Computed values

With MS-PBEl, we obtain for Ti2SiN (R-3m) a ΔE_f of -1.05 eV atom⁻¹.
With LDA, we obtain for CsGaCl₃ (cesium gallium chloride) (P-1, #2) (remark: doubtful: it includes the strain energy of another functional's geometry) a ΔE_f of -1.66 eV atom⁻¹.
Calculations on the Y-Ag-Ga compound YAg₄Ga (F-43m, #216) with PBEsol yield a ΔE_f of -0.19 eV atom⁻¹.
Calculations on NiPSe (P3m1, #156) with rVV10 yield a ΔE_f of -0.12 eV atom⁻¹.
With HSE06, we obtain for YSi₂TaSe₈ (I-4m2, #119) (remark: doubtful: it includes the strain energy of another functional's geometry) a ΔE_f of -0.73 eV atom⁻¹.
Calculations on NiPd₃Si₈ (nickel palladium silicide) (Pm-3m, #221) with AM05 yield a ΔE_f of -0.34 eV atom⁻¹.
With RPA@r2SCAN, we obtain for the Hf-Re compound HfRe (Pm-3m, #221) a ΔE_f of -0.30 eV atom⁻¹.
Calculations on the Ta-Ni-Ir compound Ta₄Ni₅Ir₃ (C2/m, #12) with PBEsol yield a ΔE_f of -0.34 eV atom⁻¹.
With PBEsol, we obtain for the Fe-Ru-Ga compound Fe₂RuGa₃ (P4/mmm, #123) a ΔE_f of -0.18 eV atom⁻¹.
With HSE06, we obtain for the Cu-Ir-Ga compound Cu₂IrGa (P4/mmm, #123) a ΔE_f of -0.26 eV atom⁻¹.
Calculations on the Ta-Ag-Pt-Pd compound TaAgPtPd (I-4m2, #119) with optPBE-vdW yield a ΔE_f of -0.23 eV atom⁻¹.
With r2SCAN+SOC, we obtain for L12 TaRh₃ a ΔE_f of -0.65 eV atom⁻¹.
Calculations on the V-Pt compound V₄Pt (R-3m, #166) with PBEsol yield a ΔE_f of -0.29 eV atom⁻¹.
Calculations on the Mg-Al-In compound Mg₂Al₅In (C222, #21) with HSE06 yield a ΔE_f of 0.03 eV atom⁻¹.
With HSE06, we obtain for CdIn2SiO6 (R3) a ΔE_f of -1.79 eV atom⁻¹.
Calculations on the Hf-Ti-In compound Hf₃Ti₂In (Cmmm, #65) with PET-MAD-S 1.6 (machine-learned potential) yield a ΔE_f of -0.09 eV atom⁻¹.
With MACE-MPA-0 (machine-learned potential), we obtain for Ca2FeN2 (C2/m) (remark: not the ground state) a ΔE_f of -0.77 eV atom⁻¹.
With optB86b-vdW, we obtain for Sc₂InYN₄ (scandium indium yttrium nitride) (R-3m, #166) a ΔE_f of -1.50 eV atom⁻¹.
With OFR2, we obtain for Pb3Sn2S3Se2 (R3m) a ΔE_f of -0.56 eV atom⁻¹.
With r2SCAN+D3(BJ), we obtain for In₃Al₂As₅ (indium aluminum arsenide) (Imm2, #44) a ΔE_f of -0.46 eV atom⁻¹.
With r2SCAN, we obtain for the Nb-Ag-Co-Ni compound NbAgCo₃Ni (R3m, #160) (remark: doubtful) a ΔE_f of 0.02 eV atom⁻¹.
With HSE06, we obtain for LuYO₃ (lutetium yttrium oxide) (P2₁/m, #11) a ΔE_f of -3.52 eV atom⁻¹.
With LDA, we obtain for HfZr₃F₈ (hafnium zirconium fluoride) (R3m, #160) (remark: doubtful: it includes the strain energy of another functional's geometry) a ΔE_f of -3.07 eV atom⁻¹.
With PBEsol, we obtain for Ba₂TlInSb₂ (barium thallium indium antimonide) (Cm, #8) a ΔE_f of -0.68 eV atom⁻¹.